Compound  Symmetry  Functional  Magnetization M [μB/atom]
Na₂GeS₃  P2₁/c, #14  r2SCAN+rVV10  0.00
Mg₂SiO₄  Fd3̄m, #227  r²SCAN  0.00